Simulation summary

When the ZnO(0001)–Pd3B interface is calculated with r2SCAN meta-GGA, the interface energy per unit area is 1.31 J/m^2.
We ran r2SCAN meta-GGA on the H-terminated diamond(001)–ZrNi2Si2 interface and found that its interface energy per unit area is 2.14 J/m^2.